Simulation summary

Crystal & Symmetry & Functional & Result & measured \\
\hline
InGaAl2SbAs3 & Cm & DFT-PBEsol & bulk modulus 62 GPa & - \\
TiCaO$_3$ & R$\bar{3}$, rhombohedral & DFT-PBEsol & calculated band gap 3.72 eV & TiCaO3 (Pnma): band gap 3.62 eV \\